Simulation summary

ordered RuGe<sub>0.5</sub>Si<sub>0.5</sub> [No. 225], (110) surface plane, film 4.2 angstroms in thickness / r²SCAN+SOC / E<sub>vac</sub> − E<sub>F</sub>: 4.74 eV
Mg<sub>3</sub>Zn<sub>2</sub>Sn [No. 123], (110) surface plane, film 7.0 angstroms in thickness / HSE06 hybrid DFT (remark: doubtful: it includes the strain energy of another functional's geometry) / γ<sub>surf</sub>: 0.60 J m-2
BaAuGa<sub>2</sub> [No. 63], (001) surface plane, film 3.6 angstroms in thickness / r²SCAN+SOC / N(E) within ~0.2 eV of E<sub>F</sub>: 1.055 states/eV per atom
Ru<sub>3</sub>CuAl<sub>8</sub> [No. 71], (010) surface plane, film 8.3 angstroms in thickness / HISS / N(E) within ~0.2 eV of E<sub>F</sub>: 0.137 states/eV per atom
Ba<sub>3</sub>IrC<sub>3</sub>N<sub>3</sub> [No. 176], (0001) surface plane, film 11.4 angstroms in thickness / DFT-LDA (remark: doubtful: it includes the strain energy of another functional's geometry) / γ<sub>surf</sub>: 0.74 J m-2
ScHf<sub>2</sub>ZrN<sub>4</sub> [No. 10], S<sub>N</sub> (next to 3 Hf, 1 Sc and 2 Zr), substitution level 1/16 / r²SCAN+D3(BJ)-ATM / N(E) within ~0.4 eV of E<sub>F</sub>: 0.278 states/eV per atom
ordered Hg<sub>0.5</sub>Zn<sub>0.5</sub>O [No. 166] / HSE06 hybrid DFT / computed electronic band gap: 2.37 eV
Pb<sub>3</sub>SnS<sub>4</sub> [No. 6], Sb<sub>Sn</sub>, substitution level 1/4 / rVV10 / computed gap between the highest occupied and lowest unoccupied levels: 0.000 eV
Cd3ZnSTe3 [R3m], (11-20) surface, 4.4 Å film / r2SCAN meta-GGA / IP: 5.76 eV
Ti3Cu4In [P4/mmm] / DFT (PBEsol) / N(E) within ~0.4 eV of E<sub>F</sub>: 0.875 states/eV per atom / spin polarisation near the Fermi level: 5.98 % / largest local magnetic moment (spin contribution): 0.686 Bohr magnetons
IrNiSi [No. 129] / DFT (PBEsol) / computed electronic band gap: 0.00 eV
TiVSi<sub>4</sub> [No. 12] / DFT (PBEsol) / compression modulus: 151 GPa
Rb<sub>3</sub>LaCl<sub>6</sub> [No. 148], Ba<sub>La</sub>, substitution level 1/4 / r²SCAN+D3(BJ) / substitution energy: 4.04 eV
FeF2, (001) film, about 10 Å thick, with Br for the outermost F / HSE12s / largest local magnetic moment (spin contribution): 3.663 Bohr magnetons
Ba<sub>2</sub>IrO<sub>6</sub> [No. 186], Va<sub>Ir</sub><sup>0</sup>, 54-atom host supercell, chemical potentials taken from the elemental phases / DFT (PBEsol) / E<sub>form</sub>: 9.87 eV
Ti<sub>2</sub>Ag [No. 139] / r2SCAN meta-GGA / N(E) within ~0.4 eV of E<sub>F</sub>: 0.737 states/eV per atom
TaRuNi4 [F-43m], neutral Ru-on-Ta antisite, 24-atom cell / r2SCAN meta-GGA / N(E) within ~0.4 eV of E<sub>F</sub>: 1.038 states/eV per atom / spin polarisation near the Fermi level: -27.04 % / total spin magnetic moment of the cell: 9.776 Bohr magnetons / largest local magnetic moment (spin contribution): 0.718 Bohr magnetons
V<sub>5</sub>O<sub>12</sub> [No. 1], Va<sub>V</sub><sup>0</sup> (site 4 of 5), supercell size: 34 atoms / r²SCAN0 (remark: doubtful: the cell, or its vacuum, may be too small for this result) / computed width of the largest electronic gap close to E<sub>F</sub>: 3.987 eV / computed gap between the highest occupied and lowest unoccupied levels: 3.987 eV / total spin magnetic moment of the cell: 3 Bohr magnetons / largest local magnetic moment (spin contribution): 1.913 Bohr magnetons
Ta2Co3Cu3 [Cm] / EAM (force field) (remark: without LO-TO splitting) / highest optical phonon frequency at Γ: 276 1/cm
stannite Cu<sub>2</sub>CoGeS<sub>4</sub> / HSE06 hybrid DFT (remark: not the ground state) / computed width of the largest electronic gap close to E<sub>F</sub>: 1.354 eV / computed gap between the highest occupied and lowest unoccupied levels: 1.354 eV / largest local magnetic moment (spin contribution): 2.520 Bohr magnetons
hexagonal GdInO<sub>3</sub>, F<sub>O</sub> (site 4 of 4), substitution level 1/18 / r2SCAN meta-GGA / substitution energy: -0.26 eV
TaCo [No. 63], (010) surface plane, film 8.3 angstroms in thickness / r²SCAN+rVV10 / γ<sub>surf</sub>: 3.28 J m-2
Y2RhSi2 [P4/mbm], (100) surface, 9.7 Å film / DFT (PBEsol) / E<sub>vac</sub> − E<sub>F</sub>: 3.41 eV
Pd2NiGe4 [R-3m], (10-11) surface, 9.9 Å film / DFT (PBEsol) / N(E) within ~0.2 eV of E<sub>F</sub>: 0.454 states/eV per atom